DFT results

HSE06 on r2SCAN+rVV10 geometries run on magnesium-doped ZrO₂, antipolar orthorhombic phase (Pbca), 6.25% of cation sites doped, 3.12% of oxygen sites vacant as compensation, epitaxially strained to the (111) plane of the polar phase at 0% biaxial strain, in its own lowest-energy orientation, single Zr₃₀Mg₂O₆₂ SQS (remark: not checked against measurements) finished: calculated band gap (counting any defect levels) = 5.2 eV
ωB97M-V/SMD//B3LYP-D4 run on SiF₃-NHSiH₃ + H₃O⁺ acid hydrolysis reaction in water (Si–N cleavage, silicon nitride cluster model), explicit solvation by 3 further H2O, 1 mol dm⁻³ etchant, by an associative mechanism (remark: this method missed its lab check; no saddle was found, so a constrained structure stands in for it) finished: Gibbs energy of the third transition state relative to the separated reactants (Si-N breaks, 25 °C) = 32.3 kJ/mol